Relaxed structures from a DFT study of these cases:
- RuO4 adsorbed on bare Cu(110)
- the reaction RuO4 → RuO3* + O* on bare Cu(110)

They can include metastable forms and reference structures, such as a clean host or a free molecule. Learned potentials proposed many of the starting structures, and made any amorphous part.

A slab (Cu72O4Ru), relaxed in r2SCAN+rVV10 with the first 24 atoms held:
77
Lattice="10.07 0 0 0 10.6809 0 0 0 22.5" pbc="T T F"
Cu 1.259 1.78 6
Cu 3.776 1.78 6
Cu 6.294 1.78 6
Cu 8.811 1.78 6
Cu 1.259 5.34 6
Cu 3.776 5.34 6
Cu 6.294 5.34 6
Cu 8.811 5.34 6
Cu 1.259 8.901 6
Cu 3.776 8.901 6
Cu 6.294 8.901 6
Cu 8.811 8.901 6
Cu 0 0 7.259
Cu 2.518 0 7.259
Cu 5.035 0 7.259
Cu 7.552 0 7.259
Cu 0 3.56 7.259
Cu 2.518 3.56 7.259
Cu 5.035 3.56 7.259
Cu 7.552 3.56 7.259
Cu 0 7.121 7.259
Cu 2.518 7.121 7.259
Cu 5.035 7.121 7.259
Cu 7.552 7.121 7.259
Cu 1.259 1.78 8.511
Cu 3.775 1.776 8.514
Cu 8.807 1.783 8.523
Cu 1.266 5.326 8.519
Cu 3.772 5.332 8.518
Cu 6.287 5.328 8.497
Cu 8.815 5.329 8.496
Cu 1.263 8.908 8.503
Cu 3.78 8.912 8.513
Cu 6.291 8.914 8.519
Cu 8.806 8.914 8.499
Cu 6.295 1.779 8.573
Cu 0.024 7.113 9.727
Cu 5.017 7.12 9.739
Cu 7.55 7.104 9.725
Cu 2.523 0.004 9.757
Cu 5.046 0.008 9.819
Cu 5.022 3.548 9.788
Cu 0.004 3.554 9.793
Cu 2.514 3.555 9.769
Cu 7.55 3.579 9.808
Cu 2.513 7.125 9.756
Cu 0.003 10.678 9.777
Cu 7.539 10.677 9.822
Cu 8.786 1.759 11.013
Cu 6.257 5.37 11.006
Cu 8.844 5.378 11.005
Cu 1.253 8.909 11.042
Cu 6.301 8.853 11.032
Cu 8.827 8.856 10.962
Cu 1.244 1.758 11.06
Cu 3.779 1.759 11.071
Cu 6.308 1.801 11.146
Cu 1.232 5.353 11.086
Cu 3.751 5.359 11.067
Cu 3.783 8.901 11.053
Cu 2.474 3.566 12.179
Cu 2.501 7.142 12.2
Cu 5.025 7.125 12.214
Cu 7.548 7.075 12.212
Cu 10.046 7.168 12.219
Cu 2.51 10.661 12.185
Cu 0.004 3.552 12.308
Cu 4.922 3.642 12.283
Cu 5.022 10.586 12.331
Cu 10.049 10.632 12.283
Cu 7.581 3.932 12.381
Cu 7.702 9.395 12.977
O 6.27 2.655 13.1
Ru 7.807 1.39 13.382
O 6.415 0.062 13.544
O 8.867 2.926 13.605
O 9.035 0.028 13.835

A slab (Cu72O4Ru), relaxed in r2SCAN+rVV10 with the first 24 atoms held:
77
Lattice="10.07 0 0 0 10.6809 0 0 0 22.5" pbc="T T F"
Cu 1.259 1.78 6
Cu 3.776 1.78 6
Cu 6.294 1.78 6
Cu 8.811 1.78 6
Cu 1.259 5.34 6
Cu 3.776 5.34 6
Cu 6.294 5.34 6
Cu 8.811 5.34 6
Cu 1.259 8.901 6
Cu 3.776 8.901 6
Cu 6.294 8.901 6
Cu 8.811 8.901 6
Cu 0 0 7.259
Cu 2.518 0 7.259
Cu 5.035 0 7.259
Cu 7.552 0 7.259
Cu 0 3.56 7.259
Cu 2.518 3.56 7.259
Cu 5.035 3.56 7.259
Cu 7.552 3.56 7.259
Cu 0 7.121 7.259
Cu 2.518 7.121 7.259
Cu 5.035 7.121 7.259
Cu 7.552 7.121 7.259
Cu 1.258 1.781 8.511
Cu 3.776 1.781 8.512
Cu 6.297 1.782 8.547
Cu 8.807 1.782 8.543
Cu 1.263 5.327 8.516
Cu 3.773 5.327 8.517
Cu 6.288 5.33 8.499
Cu 8.816 5.33 8.498
Cu 1.259 8.911 8.509
Cu 3.777 8.91 8.51
Cu 6.293 8.912 8.505
Cu 8.812 8.912 8.503
Cu 0.022 7.114 9.732
Cu 5.015 7.114 9.734
Cu 7.553 7.109 9.726
Cu 2.518 0.009 9.756
Cu 5.041 0.008 9.795
Cu 10.065 0.008 9.793
Cu 0.003 3.552 9.8
Cu 2.517 3.553 9.767
Cu 5.031 3.551 9.8
Cu 7.552 3.584 9.808
Cu 2.518 7.12 9.753
Cu 7.552 10.67 9.817
Cu 6.268 5.379 11.018
Cu 8.839 5.381 11.016
Cu 1.259 8.909 11.044
Cu 3.776 8.908 11.045
Cu 6.279 8.861 10.994
Cu 8.829 8.86 10.987
Cu 1.239 1.76 11.066
Cu 3.794 1.76 11.066
Cu 6.327 1.78 11.077
Cu 8.774 1.779 11.069
Cu 1.255 5.346 11.074
Cu 3.779 5.345 11.075
Cu 2.516 3.554 12.174
Cu 0.001 7.147 12.208
Cu 2.517 7.136 12.193
Cu 5.033 7.145 12.208
Cu 7.553 7.128 12.21
Cu 2.514 10.67 12.184
Cu 0.045 3.582 12.308
Cu 4.986 3.582 12.309
Cu 5.033 10.616 12.304
Cu 10.062 10.619 12.302
Cu 7.559 3.897 12.364
Cu 7.567 9.541 12.899
Ru 7.582 1.53 13.469
O 6.237 2.9 13.491
O 8.892 2.916 13.529
O 8.874 0.138 13.701
O 6.263 0.152 13.66

A slab (Cu72O4Ru), relaxed in r2SCAN+rVV10 with the first 24 atoms held:
77
Lattice="10.07 0 0 0 10.6809 0 0 0 22.5" pbc="T T F"
Cu 1.259 1.78 6
Cu 3.776 1.78 6
Cu 6.294 1.78 6
Cu 8.811 1.78 6
Cu 1.259 5.34 6
Cu 3.776 5.34 6
Cu 6.294 5.34 6
Cu 8.811 5.34 6
Cu 1.259 8.901 6
Cu 3.776 8.901 6
Cu 6.294 8.901 6
Cu 8.811 8.901 6
Cu 0 0 7.259
Cu 2.518 0 7.259
Cu 5.035 0 7.259
Cu 7.552 0 7.259
Cu 0 3.56 7.259
Cu 2.518 3.56 7.259
Cu 5.035 3.56 7.259
Cu 7.552 3.56 7.259
Cu 0 7.121 7.259
Cu 2.518 7.121 7.259
Cu 5.035 7.121 7.259
Cu 7.552 7.121 7.259
Cu 1.262 1.776 8.512
Cu 3.771 1.777 8.523
Cu 6.294 1.775 8.513
Cu 8.813 1.773 8.503
Cu 1.266 5.348 8.529
Cu 3.768 5.344 8.527
Cu 6.287 5.341 8.501
Cu 8.819 5.346 8.502
Cu 1.259 8.901 8.517
Cu 3.776 8.901 8.501
Cu 6.3 8.9 8.523
Cu 8.809 8.901 8.566
Cu 0.029 3.562 9.741
Cu 5.008 3.557 9.747
Cu 7.547 3.566 9.73
Cu 2.516 0.007 9.757
Cu 5.043 0.003 9.779
Cu 7.557 0.015 9.813
Cu 10.062 0.001 9.798
Cu 2.528 3.567 9.781
Cu 0.005 7.123 9.801
Cu 2.514 7.118 9.773
Cu 5.02 7.108 9.772
Cu 7.557 7.087 9.791
Cu 6.276 1.807 11.027
Cu 8.826 1.824 10.994
Cu 6.243 5.286 11.023
Cu 8.847 5.284 11.018
Cu 3.751 8.923 11.006
Cu 6.323 8.877 10.96
Cu 3.813 1.743 11.102
Cu 1.278 1.773 11.053
Cu 1.251 5.35 11.118
Cu 3.792 5.352 11.133
Cu 1.241 8.934 11.075
Cu 8.801 8.923 11.094
Cu 2.544 0.002 12.201
Cu 0.011 3.531 12.218
Cu 2.529 3.539 12.212
Cu 5.043 3.524 12.247
Cu 7.55 3.572 12.218
Cu 2.51 7.151 12.197
Cu 0.03 0.086 12.312
Cu 7.5 6.763 12.3
Cu 0.016 7.129 12.309
Cu 5.03 7.173 12.272
Cu 5.167 10.666 12.301
Cu 7.53 1.168 12.924
O 8.514 8.192 13.02
O 5.905 8.916 12.951
O 8.832 0.026 13.703
Ru 7.436 9.463 14.039
O 7.065 9.316 15.646

A slab (Cu72O4Ru), relaxed in r2SCAN+rVV10 with the first 24 atoms held:
77
Lattice="10.07 0 0 0 10.6809 0 0 0 22.5" pbc="T T F"
Cu 1.259 1.78 6
Cu 3.776 1.78 6
Cu 6.294 1.78 6
Cu 8.811 1.78 6
Cu 1.259 5.34 6
Cu 3.776 5.34 6
Cu 6.294 5.34 6
Cu 8.811 5.34 6
Cu 1.259 8.901 6
Cu 3.776 8.901 6
Cu 6.294 8.901 6
Cu 8.811 8.901 6
Cu 0 0 7.259
Cu 2.518 0 7.259
Cu 5.035 0 7.259
Cu 7.552 0 7.259
Cu 0 3.56 7.259
Cu 2.518 3.56 7.259
Cu 5.035 3.56 7.259
Cu 7.552 3.56 7.259
Cu 0 7.121 7.259
Cu 2.518 7.121 7.259
Cu 5.035 7.121 7.259
Cu 7.552 7.121 7.259
Cu 1.259 1.78 8.511
Cu 3.775 1.776 8.514
Cu 8.807 1.783 8.523
Cu 1.266 5.326 8.518
Cu 3.772 5.332 8.518
Cu 6.287 5.328 8.497
Cu 8.815 5.329 8.496
Cu 1.263 8.909 8.503
Cu 3.78 8.912 8.513
Cu 6.292 8.914 8.52
Cu 8.806 8.914 8.499
Cu 6.295 1.78 8.574
Cu 0.024 7.113 9.726
Cu 5.018 7.12 9.739
Cu 7.55 7.105 9.725
Cu 2.523 0.004 9.757
Cu 5.046 0.008 9.82
Cu 5.022 3.548 9.788
Cu 0.004 3.553 9.792
Cu 2.514 3.554 9.769
Cu 7.551 3.578 9.809
Cu 2.513 7.125 9.755
Cu 0.002 10.678 9.778
Cu 7.539 10.678 9.822
Cu 8.787 1.758 11.015
Cu 6.257 5.37 11.006
Cu 8.843 5.379 11.005
Cu 1.254 8.908 11.042
Cu 6.303 8.853 11.033
Cu 8.828 8.856 10.961
Cu 1.243 1.758 11.061
Cu 3.779 1.759 11.071
Cu 6.307 1.804 11.148
Cu 1.232 5.353 11.084
Cu 3.751 5.359 11.067
Cu 3.783 8.9 11.052
Cu 2.474 3.566 12.179
Cu 2.501 7.141 12.2
Cu 5.025 7.125 12.214
Cu 7.549 7.074 12.213
Cu 10.047 7.168 12.219
Cu 2.51 10.66 12.185
Cu 0.004 3.554 12.305
Cu 4.922 3.643 12.283
Cu 5.02 10.585 12.329
Cu 10.05 10.629 12.284
Cu 7.58 3.937 12.383
Cu 7.71 9.394 12.977
O 6.271 2.655 13.102
Ru 7.805 1.391 13.386
O 6.417 0.058 13.538
O 8.872 2.923 13.6
O 9.038 0.033 13.836

A slab (Cu72O4Ru), relaxed in r2SCAN+rVV10 with the first 24 atoms held:
77
Lattice="10.07 0 0 0 10.6809 0 0 0 22.5" pbc="T T F"
Cu 1.259 1.78 6
Cu 3.776 1.78 6
Cu 6.294 1.78 6
Cu 8.811 1.78 6
Cu 1.259 5.34 6
Cu 3.776 5.34 6
Cu 6.294 5.34 6
Cu 8.811 5.34 6
Cu 1.259 8.901 6
Cu 3.776 8.901 6
Cu 6.294 8.901 6
Cu 8.811 8.901 6
Cu 0 0 7.259
Cu 2.518 0 7.259
Cu 5.035 0 7.259
Cu 7.552 0 7.259
Cu 0 3.56 7.259
Cu 2.518 3.56 7.259
Cu 5.035 3.56 7.259
Cu 7.552 3.56 7.259
Cu 0 7.121 7.259
Cu 2.518 7.121 7.259
Cu 5.035 7.121 7.259
Cu 7.552 7.121 7.259
Cu 1.259 1.774 8.519
Cu 3.775 1.774 8.499
Cu 6.298 1.773 8.498
Cu 8.809 1.776 8.522
Cu 1.259 5.344 8.521
Cu 3.774 5.345 8.506
Cu 6.293 5.347 8.506
Cu 8.812 5.345 8.512
Cu 1.26 8.902 8.511
Cu 3.778 8.906 8.53
Cu 6.293 8.902 8.516
Cu 8.809 8.901 8.513
Cu 2.504 3.56 9.748
Cu 5.035 3.561 9.743
Cu 5.032 0.012 9.795
Cu 7.56 0.002 9.8
Cu 7.563 3.57 9.752
Cu 10.066 3.556 9.759
Cu 0.001 7.122 9.759
Cu 2.519 7.121 9.772
Cu 5.032 7.112 9.789
Cu 7.554 7.116 9.789
Cu 0.002 10.678 9.76
Cu 2.518 10.674 9.799
Cu 3.752 1.799 11.014
Cu 6.322 1.805 11.013
Cu 3.764 5.319 11.047
Cu 6.29 5.333 11.043
Cu 1.266 8.898 11.047
Cu 6.286 8.908 11.007
Cu 1.257 1.763 11.076
Cu 8.805 1.763 11.084
Cu 1.253 5.334 11.069
Cu 8.805 5.354 11.072
Cu 3.797 8.891 11.072
Cu 8.813 8.895 11.05
Cu 5.033 3.54 12.185
Cu 2.506 3.559 12.202
Cu 7.557 3.568 12.199
Cu 10.063 3.558 12.201
Cu 0.011 7.121 12.193
Cu 2.51 7.104 12.22
Cu 10.062 10.67 12.192
Cu 5.058 0.247 12.307
Cu 4.959 7.023 12.305
Cu 7.599 7.132 12.3
Cu 7.578 10.64 12.326
Cu 2.466 10.664 12.314
O 6.299 7.511 13.579
O 3.757 10.192 13.571
O 6.321 10.171 13.651
Ru 5.046 8.846 14.124
O 4.543 8.42 15.644

A slab (Cu72O4Ru), relaxed in r2SCAN+rVV10 with the first 24 atoms held:
77
Lattice="10.07 0 0 0 10.6809 0 0 0 22.5" pbc="T T F"
Cu 1.259 1.78 6
Cu 3.776 1.78 6
Cu 6.294 1.78 6
Cu 8.811 1.78 6
Cu 1.259 5.34 6
Cu 3.776 5.34 6
Cu 6.294 5.34 6
Cu 8.811 5.34 6
Cu 1.259 8.901 6
Cu 3.776 8.901 6
Cu 6.294 8.901 6
Cu 8.811 8.901 6
Cu 0 0 7.259
Cu 2.518 0 7.259
Cu 5.035 0 7.259
Cu 7.552 0 7.259
Cu 0 3.56 7.259
Cu 2.518 3.56 7.259
Cu 5.035 3.56 7.259
Cu 7.552 3.56 7.259
Cu 0 7.121 7.259
Cu 2.518 7.121 7.259
Cu 5.035 7.121 7.259
Cu 7.552 7.121 7.259
Cu 1.259 1.774 8.519
Cu 3.778 1.776 8.522
Cu 6.29 1.773 8.498
Cu 8.813 1.774 8.499
Cu 1.259 5.344 8.521
Cu 3.775 5.345 8.513
Cu 6.295 5.347 8.506
Cu 8.813 5.345 8.506
Cu 1.257 8.902 8.511
Cu 3.779 8.901 8.513
Cu 6.294 8.902 8.516
Cu 8.81 8.906 8.53
Cu 0.014 3.561 9.748
Cu 7.553 3.561 9.743
Cu 5.028 0.001 9.8
Cu 7.556 0.011 9.794
Cu 2.522 3.555 9.759
Cu 5.024 3.57 9.752
Cu 2.516 7.122 9.759
Cu 5.033 7.116 9.789
Cu 7.556 7.112 9.789
Cu 10.068 7.121 9.772
Cu -0.001 10.674 9.799
Cu 2.516 10.678 9.76
Cu 6.266 1.806 11.013
Cu 8.836 1.799 11.014
Cu 6.297 5.333 11.043
Cu 8.823 5.319 11.046
Cu 1.252 8.898 11.048
Cu 6.302 8.907 11.008
Cu 1.261 1.763 11.076
Cu 3.783 1.763 11.084
Cu 1.265 5.334 11.069
Cu 3.783 5.354 11.072
Cu 3.775 8.895 11.051
Cu 8.791 8.891 11.073
Cu 7.555 3.54 12.185
Cu 0.012 3.559 12.202
Cu 2.524 3.557 12.201
Cu 5.03 3.568 12.199
Cu 0.007 7.104 12.22
Cu 2.507 7.121 12.193
Cu 2.526 10.67 12.192
Cu 7.531 0.246 12.305
Cu 7.627 7.023 12.302
Cu 4.988 7.132 12.301
Cu 5.011 10.64 12.325
Cu 0.052 10.664 12.315
O 6.29 7.51 13.579
O 6.268 10.166 13.649
O 8.832 10.2 13.575
Ru 7.548 8.844 14.117
O 8.069 8.402 15.626

A slab (Cu72O4Ru, net moment 2.9 μB), relaxed in r2SCAN+rVV10 with the first 24 atoms held:
77
Lattice="10.07 0 0 0 10.6809 0 0 0 22.5" pbc="T T F"
Cu 1.259 1.78 6
Cu 3.776 1.78 6
Cu 6.294 1.78 6
Cu 8.811 1.78 6
Cu 1.259 5.34 6
Cu 3.776 5.34 6
Cu 6.294 5.34 6
Cu 8.811 5.34 6
Cu 1.259 8.901 6
Cu 3.776 8.901 6
Cu 6.294 8.901 6
Cu 8.811 8.901 6
Cu 0 0 7.259
Cu 2.518 0 7.259
Cu 5.035 0 7.259
Cu 7.552 0 7.259
Cu 0 3.56 7.259
Cu 2.518 3.56 7.259
Cu 5.035 3.56 7.259
Cu 7.552 3.56 7.259
Cu 0 7.121 7.259
Cu 2.518 7.121 7.259
Cu 5.035 7.121 7.259
Cu 7.552 7.121 7.259
Cu 1.26 1.777 8.508
Cu 3.775 1.775 8.512
Cu 8.808 1.782 8.538
Cu 1.264 5.325 8.514
Cu 3.772 5.331 8.514
Cu 6.288 5.329 8.497
Cu 8.814 5.326 8.497
Cu 1.261 8.91 8.499
Cu 3.779 8.913 8.506
Cu 6.295 8.918 8.524
Cu 8.806 8.916 8.503
Cu 6.295 1.78 8.571
Cu 0.021 7.114 9.724
Cu 2.515 7.125 9.746
Cu 5.02 7.124 9.735
Cu 7.551 7.105 9.729
Cu 2.522 0.002 9.756
Cu 5.046 0.006 9.818
Cu 7.542 0.004 9.828
Cu 10.069 0.001 9.788
Cu 0.006 3.546 9.793
Cu 5.022 3.548 9.782
Cu 2.514 3.551 9.766
Cu 7.55 3.572 9.818
Cu 6.259 5.361 11
Cu 8.843 5.368 11.002
Cu 1.258 8.898 11.027
Cu 3.789 8.892 11.042
Cu 6.311 8.853 11.039
Cu 8.824 8.855 10.972
Cu 1.244 1.754 11.062
Cu 3.778 1.759 11.067
Cu 6.298 1.801 11.138
Cu 8.784 1.761 11.055
Cu 1.237 5.359 11.07
Cu 3.754 5.363 11.053
Cu 2.484 3.575 12.167
Cu 7.548 7.048 12.214
Cu 2.504 7.14 12.194
Cu 5.029 7.115 12.212
Cu 10.046 7.161 12.217
Cu 2.522 10.65 12.173
Cu 0.037 3.578 12.294
Cu 4.916 3.656 12.276
Cu 0.014 10.603 12.289
Cu 5.017 10.587 12.32
Cu 7.569 3.964 12.429
Cu 7.709 9.348 13.012
O 6.233 2.685 13.154
Ru 7.685 1.374 13.456
O 8.879 2.901 13.51
O 6.358 10.648 13.598
O 9 0.022 13.784

A slab (Cu72O4Ru, net moment 1 μB), relaxed in r2SCAN+rVV10 with the first 24 atoms held:
77
Lattice="10.07 0 0 0 10.6809 0 0 0 22.5" pbc="T T F"
Cu 1.259 1.78 6
Cu 3.776 1.78 6
Cu 6.294 1.78 6
Cu 8.811 1.78 6
Cu 1.259 5.34 6
Cu 3.776 5.34 6
Cu 6.294 5.34 6
Cu 8.811 5.34 6
Cu 1.259 8.901 6
Cu 3.776 8.901 6
Cu 6.294 8.901 6
Cu 8.811 8.901 6
Cu 0 0 7.259
Cu 2.518 0 7.259
Cu 5.035 0 7.259
Cu 7.552 0 7.259
Cu 0 3.56 7.259
Cu 2.518 3.56 7.259
Cu 5.035 3.56 7.259
Cu 7.552 3.56 7.259
Cu 0 7.121 7.259
Cu 2.518 7.121 7.259
Cu 5.035 7.121 7.259
Cu 7.552 7.121 7.259
Cu 1.269 1.781 8.509
Cu 3.772 1.785 8.529
Cu 6.281 1.773 8.517
Cu 8.811 1.779 8.493
Cu 1.258 5.345 8.55
Cu 3.772 5.342 8.5
Cu 6.298 5.348 8.519
Cu 8.812 5.342 8.515
Cu 1.264 8.903 8.504
Cu 3.778 8.898 8.511
Cu 6.292 8.896 8.527
Cu 8.807 8.903 8.491
Cu 0.006 0.006 9.736
Cu 7.528 0.008 9.745
Cu 7.548 3.532 9.741
Cu 5.018 0.001 9.771
Cu 0.008 3.538 9.784
Cu 2.511 3.553 9.804
Cu 5.027 3.561 9.784
Cu 2.516 7.146 9.792
Cu 5.037 7.126 9.782
Cu 7.574 7.14 9.808
Cu 10.053 7.144 9.775
Cu 2.539 10.665 9.771
Cu 1.281 1.743 11.028
Cu 8.807 1.752 11.026
Cu 3.711 5.339 10.986
Cu 8.826 5.288 10.996
Cu 6.35 5.354 10.961
Cu 8.769 8.956 11
Cu 3.799 1.837 11.145
Cu 6.258 1.796 11.078
Cu 1.222 5.382 11.088
Cu 1.233 8.884 11.055
Cu 3.807 8.851 11.108
Cu 6.29 8.876 11.076
Cu 7.531 0.027 12.193
Cu 7.594 3.481 12.192
Cu 9.836 7.222 12.222
Cu 2.527 10.657 12.191
Cu 5.036 10.668 12.21
Cu 10.062 10.671 12.187
Cu 10.038 3.416 12.291
Cu 2.508 3.544 12.323
Cu 5.049 3.697 12.29
Cu 5.048 7.023 12.275
Cu 2.531 7.17 12.309
O 5.953 5.414 12.957
Cu 7.743 5.787 13.219
Ru 1.032 5.531 13.739
O 1.193 3.693 13.782
O 9.377 6.282 13.9
O 2.367 6.602 14.126
